Formula & System & Theory & Remark & Result \\
\hline
diamond cubic Si & niobium interstitial, lowest-energy structure taken separately for each charge & DFT-HSE06 & a charge isn't stable at this strain & defect level (0/-1) above E$_{v}$ with +2% biaxial strain in the (001) plane, in the energetically preferred orientation 0.829 eV \\
near-interfacial V_O in an amorphous Al$_{2}$O$_{3}$/InGaZnO$_{4}$ bilayer, both layers amorphous & 6.4 angstroms inside the InGaZnO$_{4}$ (amorphous) from interface 1 & TASK & one site in one model; the glass itself may hold the carrier; the defect moves or rebonds away from this site; a lower structure may be missing; the same calculation in HSE06 missed its lab check & ε(+2/0) − E$_{VBM}$, a-InGaZnO$_{4}$ 2.47 eV \\